Simulation summary

Formula; Case; Functional; Remark; Result
α-cristobalite SiO2(101) with 4.9 single silanols per nm²; "reaction O-HfCl3* + H2Se → O-HfCl2(SeH)* + HCl (co-reactant's ligand exchange; following O-H* + HfCl4 → O-HfCl3* + HCl; the grafted Hf is bonded to one O and one OH of the surface), 1.63 nm² cell"; transition-state theory on ωB97M-V//r2SCAN+rVV10; "r2SCAN+rVV10 missed its lab check on barriers; a lower path may exist; the products lie above the transition state"; "common logarithm of the barrier-crossing frequency per free site, in s⁻¹, from the gas at 1 Torr and 100 °C -7.0; common logarithm of the barrier-crossing frequency per free site, in s⁻¹, from the gas at 1 Torr and 200 °C -5.2; common logarithm of the barrier-crossing frequency per free site, in s⁻¹, from the gas at 1 Torr and 300 °C -4.0; common logarithm of the barrier-crossing frequency per free site, in s⁻¹, from the gas at 1 Torr and 400 °C -3.2; log10 k_ads→TS (k in s⁻¹) at 100 °C -1.9; log10 k_ads→TS (k in s⁻¹) at 200 °C 1.0"
the reaction C2H2* → CHC* + H* on Al/Co-terminated CoAl(110); -; rev-vdW-DF2; -; "d_TS(C-H), breaking bond 1.58 angstrom; absolute value of the transition-state imaginary frequency, frozen slab 818 cm-1; net adsorbate charge at the transition state from Bader analysis -1.00 e; zero-point energy correction to the forward activation energy -0.17 eV"
bare molybdenum(110); reaction aniline → C6H6N* + H* (by C-H scission), 1.12 nm² of surface per supercell; rev-vdW-DF2//r2SCAN+rVV10; r2SCAN+rVV10 missed its lab check on barriers; "reaction barrier from the adsorbed state 0.87 eV; transition-state energy relative to the separated reactants -2.29 eV"
bare tungsten(110); "reaction Hf(NEtMe)4 → C12H31HfN4* + H* (by C-H scission; Hf(NEtMe)4 = tetrakis(ethylmethylamido)hafnium) at a full inhibitor layer of trimethoxy(propyl)silane (bound by Si(nPr)(OMe)3 → SiC5H13O2* + CH2O* + ½ H2; 2.0 per nm²), 1.48 nm² of surface per supercell"; rev-vdW-DF2//r2SCAN+rVV10; "not checked against measurements; an unconfirmed saddle; the inhibitors move aside, over an unknown barrier"; "transition-state energy relative to the separated reactants 0.77 eV; reaction barrier from the adsorbed state 1.63 eV; E_TS(inhibited) − E_TS(uninhibited), each at its best site 3.59 eV"
F-substituted O site in an a-Al2O3 stack with W(110) electrodes on both sides and 6.2 more O per square nanometre; d = 1.8 Å from the electrode's outermost plane, interface 1, 1 Al + 3 W coordination, 8.8×10¹³ cm^-2; hybrid DFT (HSE06); "one site in one model; the defect moves or rebonds away from this site; unstable Bader basins"; "ΔN_Bader of the electrode due to the defect (positive for electrons gained) 0.46; Bader effective charge of the F atom (negative = electrons gained) -0.87 e"
SiCl4 adsorbed on bare C(100)-(2×1), symmetric-dimer reconstruction; coverage 0.99 per nm², reacted: split into SiCl3 (on C) and Cl (on C), 1 Si-Cl bond opened; HSE06-D3//r2SCAN+rVV10; "the same calculation in r2SCAN+rVV10 missed its lab check; other products may be lower"; adsorption energy with surface reaction, referenced to the gas-phase molecule (exothermic negative) -2.19 eV
Si(111) covered by 1 ML H (one per top Si atom); etch step (*Si)3SiH + CF2(g) → (*Si)2SiH-CF2-*Si (CF2 inserting into the Si-Si back bond), periodic surface cell, 1.15 nm² in area; transition-state theory on RPBE//r2SCAN+rVV10; r2SCAN+rVV10 missed its lab check on barriers; "log10 of the gas-surface reaction rate per open site in s⁻¹ at 1 Torr and 25 °C, gas phase as the initial state -15.9; log10 of the gas-surface reaction rate per open site in s⁻¹ at 1 Torr and 250 °C, gas phase as the initial state -8.7; log10 of the gas-surface reaction rate per open site in s⁻¹ at 1 Torr and 600 °C, gas phase as the initial state -4.7"
I-precovered Rh(111) (3.0 I per nm²) with adsorbed CCHCHCHCCHCHC; slab area 1.01 × 10⁻¹⁴ cm² per cell; rev-vdW-DF2; -; "d(C_ads–Rh_surf), shortest 1.95 angstrom; max. C-C bond length (adsorbate) 1.49 angstrom"
Ti(C2H4)I3* → TiI3* + C2H4* on Al-terminated γ-TiAl(110); -; rev-vdW-DF2; this method missed its lab check; activation energy from the adsorbed reactant 0.46 eV
single F atom adsorbed on clean TiN(111) with Ti as the outermost layer; -; RPBE; "not checked against measurements; the program warned about an electronic state; the slab's magnetism may be an artefact"; adsorption energy referenced to the isolated gas-phase atom (negative if bound) -5.946 eV
the reaction cyclo[CH(SiI2)CHCHCHCH]* → (Cp)* + SiI2* on Si-terminated NbSi2(10-12); -; r2SCAN+rVV10//rev-vdW-DF2; "the same calculation in rev-vdW-DF2 missed its lab check; a bond is so stretched that an adsorbate may be little more than its pieces; further bonds break past the saddle"; activation energy from the adsorbed reactant 1.27 eV
the gas-phase dissociative ionization e⁻ + Sn(tBu)(NMe2)2 → Sn(tBu)(NMe2) + NMe2⁺ + 2 e⁻; -; ωB97M-V//ωB97X-D3(BJ); "not checked against measurements; a ground state's spin is unsure; the ion is taken intact, though it has a lower isomer"; thermochemical threshold at 0 K 10.01 eV